Calculated properties

hexagonal titanium nitride (Ti3N) (space group P6_3/mmc) by DFT (r2SCAN) => formation energy per atom -1.02 eV/atom